First-principles data

crystal, system, method, remark, mean length of the O atom's bonds to the host (in the top atomic layer) [Å], mean length of the O atom's bonds to the host (in the fourth atomic layer) [Å], mean length of the O atom's bonds to the host (in the sixth atomic layer) [Å]
clean GaN(10-10) surface under −3.0% in-plane strain, "neutral O atom on N's site, A = 1.24 nm² per surface cell", r²SCAN+rVV10, "the reference has a trapped carrier, so it depends on that one's depth", 1.88, 1.98, 2.00